Computed values

Calculations on Mn2O3 in C2/c with r2SCAN+U yield an electron effective mass m* of 2.20 m_0.

With DFT (r2SCAN), we obtain for EuF6Pd in R-3, rhombohedral an electron effective mass m* of 3.20 m_0.